Calculated properties

Calculations on Cu substituting for Ni (CuNi) in NiMgSi3 (C2/m, no. 12) (1 of 10 replaced) with r²SCAN yield a ΔE_sub of 1.33 eV.